At the DFT (r2SCAN) level, tetragonal ordered Sn₀.₅Si₀.₅O₂ [I4₁/a] shows a median optical transition energy of 11.08 eV.
At the DFT (PBEsol) level, Ba2ZnHgO4 [P2/m] (1 + 1 superlattice) shows a median optical transition energy of 6.953 eV.
According to DFT (r2SCAN), Be8CoIrAl2 [P-4m2] (2 + 2 superlattice) has a median optical transition energy of 2.977 eV.
At the DFT (LDA) level, cubic MgTe [Fm3̄m] shows a median optical transition energy of 4.244 eV.
At the HLE17 level, scheelite ZrGeO₄ shows a median optical transition energy of 8.553 eV.
According to DFT (r2SCAN), rhombohedral CdCN₂ [R3̄m] has a median optical transition energy of 7.462 eV.
According to DFT (PBEsol), monoclinic La₂S₃ [P2₁/m] has a median optical transition energy of 5.104 eV.
According to hybrid DFT (HSE06), tetragonal LaLuK₂F₈ [P4/mmm] (superlattice period 2 + 2) has a median optical transition energy of 15.12 eV.
At the DFT (r2SCAN) level, rhombohedral Cu₂ScAlO₄ [R3̄m] (superlattice period 2 + 2) shows a median optical transition energy of 5.768 eV.
At the DFT (PBEsol) level, tetragonal SrMgPF [P4/nmm] shows a median optical transition energy of 4.596 eV.
According to TASK, cubic LaAlO₃ [Pm3̄m] has a median optical transition energy of 10.77 eV.
According to r²SCAN+rVV10, Ga2Se2S [I41md] has a median optical transition energy of 5.961 eV.
At the PBE0 level, monoclinic ordered Rb₀.₅K₀.₅O [C2/m] (superlattice period 2 + 2) shows a median optical transition energy of 13.15 eV.
At the r²SCAN+D3(BJ) level, monoclinic Al₂SeSBrCl [Pm] (superlattice period 2 + 2) shows a median optical transition energy of 7.886 eV.
At the hybrid DFT (HSE06) level, tetragonal GaPO₄ [I4̄] shows a median optical transition energy of 14.69 eV.
At the BEEF-vdW level, ZnCdC2N4 [P-3m1] (3 + 3 superlattice) shows a median optical transition energy of 6.570 eV.
At the rSCAN level, orthorhombic LaAgO₃ [Ama2] shows a median optical transition energy of 3.930 eV.
At the WC level, perovskite KTaO₃ shows a median optical transition energy of 6.170 eV.
According to TASK, tetragonal GeSe₂ [P4₂/nmc] has a median optical transition energy of 5.912 eV.
According to rev-vdW-DF2, Al2SeSCl2 [Pm] has a median optical transition energy of 7.127 eV.
At the DFT (r2SCAN) level, Si [P43212] shows a median optical transition energy of 3.232 eV.
According to DFT (r2SCAN), tetragonal Rb₂CuAuC₄ [P4/mmm] (superlattice period 2 + 2) has a median optical transition energy of 4.915 eV.
At the SCAN level, post-perovskite MgGeO₃ shows a median optical transition energy of 11.49 eV.
At the hybrid DFT (HSE06) level, tetragonal YNbO₄ [I4₁/a] shows a median optical transition energy of 9.863 eV.